crystal; system; method; remark; result
α-cristobalite SiO₂(101) with 4.9 × 10¹⁴ F atoms per cm²; ligand transfer F* + HI → I* + HF, which hands I to a top Si atom (originally bonded to 3 O and 1 F), 1.63 nm² cell; transition-state theory on rev-vdW-DF2//r2SCAN+rVV10; r2SCAN+rVV10 missed its lab check on barriers; "log10 r (r in s⁻¹ per free site) from the gas phase at 1 Torr, 150 °C -17.3; log10 r (r in s⁻¹ per free site) from the gas phase at 1 Torr, 250 °C -13.5; log10 r (r in s⁻¹ per free site) from the gas phase at 1 Torr, 350 °C -10.9; log10 of the rate constant (s⁻¹) from the adsorbed state at 150 °C -9.9; log10 of the rate constant (s⁻¹) from the adsorbed state at 250 °C -5.8; log10 of the rate constant (s⁻¹) from the adsorbed state at 350 °C -3.0"
Si(111), with one F on each top Si atom; etch step (*Si)3Si• + SF6(g) → (*Si)3SiF + SF5(g) (the dangling bond taking F from SF6), 1.15 nm² cell; transition-state theory on r2SCAN+rVV10; "this method missed its lab check on barriers; semilocal DFT tends to lower or remove radicals' barriers"; "log10 r (r in s⁻¹ per free site) from the gas phase at 1 Torr, 25 °C -0.6; log10 r (r in s⁻¹ per free site) from the gas phase at 1 Torr, 250 °C 1.2; log10 r (r in s⁻¹ per free site) from the gas phase at 1 Torr, 600 °C 2.4; log10 of the rate constant (s⁻¹) from the adsorbed state at 25 °C 6.7; log10 of the rate constant (s⁻¹) from the adsorbed state at 250 °C 9.6"
Cl-covered Si(001)-2×1, with one Ge atom just under the site; "reaction H2(g) + Cl* → H* + HCl(g) (exchange with a surface group; the two bonds swap partners) at a surface Si atom, 2.36 nm² cell"; transition-state theory on HSE06-D3(BJ)//r2SCAN+rVV10; not checked against measurements; "log10 r (r in s⁻¹ per free site), from the gas phase at 1 Torr and 400 °C -10.7; log10 r (r in s⁻¹ per free site), from the gas phase at 1 Torr and 600 °C -7.2; log10 r (r in s⁻¹ per free site), from the gas phase at 1 Torr and 800 °C -5.1; log10 r (r in s⁻¹ per free site), from the gas phase at 1 Torr and 1000 °C -3.6"